Simulation summary

formula & symmetry & method & result \\
\hline
EuRuAl2 & No. 63 & PBE & max. atomic moment 6.61 μB; saturation magnetization 0.00 T; absolute spin polarisation at the Fermi level 0.0 %; energy advantage of parallel spin alignment over the best alternative arrangement -5 meV per magnetic atom \\
KFe3O5 & No. 12 & r2SCAN+U & V/N 11.9 Å³/atom \\
Cs3Cd2F7 & No. 139 & r2SCAN+rVV10 & formation enthalpy -2.81 eV/atom \\
Rb2VCl6 & No. 139 & r2SCAN+U+rVV10 & theoretical bandgap 0.93 eV \\
K4Y3U2S10 & No. 166 & r²SCAN & mass per unit volume 3.98 g/cc; E_compound − E_competing phases 18 meV per atom; E_coh 5.00 eV/atom; density of states at the Fermi energy 0.20 per eV per atom \\
Sc2Co4BeSi & No. 166 & PBE & mass per unit volume 6.17 g/cc; E_compound − E_competing phases 137 meV per atom; E_coh 4.97 eV/atom; density of states at the Fermi energy 0.13 per eV per atom \\
Fe2O(AsO4) & C2/m & r²SCAN & max. atomic moment 3.63 μB; saturation magnetization 0.00 T; energy advantage of parallel spin alignment over the best alternative arrangement -52 meV per magnetic atom \\
Mg2B6O11 & No. 5 & r2SCAN0 & theoretical bandgap 10.07 eV \\